First-principles data

amorphous In-Ga-Zn oxide (In:Ga:Zn = 2:3:1), In atom (with a share of the trapped electrons; neighbours O at 2.19, 2.20, 2.26, 2.28 and 2.44 Å; nearest metal Ga at 3.07 Å; 1.91 Å from the defect) at an O vacancy (charge 0; the missing O was bonded to 2 In and 2 Ga; nearest metals Ga at 1.7 Å, In at 1.9 Å, Ga at 2.6 Å, In at 2.7 Å and Ga at 3.6 Å) by r2SCAN ΔSCF (remark: not checked against measurements; a learned potential made the glass) -> In 3d core-level binding energy shift relative to the In average in the defect-free film -0.24 eV